Simulation summary

## Mg14CuAl (space group P-6m2, No. 187), neutral V_Mg (next to 12 Mg), 48-atom cell, chemical potentials of the pure elements
LDA results
remark: doubtful: it includes the strain energy of another functional's geometry
defect formation energy: 0.75 eV